Formula, Case, Functional, Remark, Result
bare NiAl(110), "surface Ni atom (bonded to 6 Al and 4 Ni, and to C of the adsorbate; 0.1 Å below the adsorbate-free surface's top heavy atom; one of 2 alike) beside reacted hexafluorobutadiene (split into 2 × F (on Al) and C4F4 (on Al and Ni)), coverage 1.08 per nm²", r2SCAN ΔSCF on r2SCAN+rVV10 geometries, "its lab check passed, but had no case like this; other products may be lower", Ni 2p3/2 core-level binding energy relative to EF (calibrated against one experimental peak) 852.80 eV; Ni 2p3/2 core-level shift with respect to the substrate line -0.07 eV; initial-state contribution to the Ni 2p3/2 core-level shift relative to the substrate peak 0.07 eV; ΔBE_final(Ni 2p3/2) vs. substrate peak -0.14 eV
"bare, unpassivated NiSi(010) (space group No. 62, Pnma setting, b shortest)", "surface Ni atom (bonded to 4 Si, and to C of the adsorbate; 0.3 Å above the adsorbate-free surface's top heavy atom) beside reacted Ni(CO)4 (split into C3NiO3 (on Ni and Si) and CO (on Ni)), coverage 0.89 per nm²", r2SCAN ΔSCF on r2SCAN+rVV10 geometries, "its lab check passed, but had no case like this; the thin slab distorts; the surface is metastable, as it has a lower form; its calibration, in a metal, may not carry over; other products may be lower", Ni 2p3/2 core-level binding energy relative to EF (calibrated against one experimental peak) 853.66 eV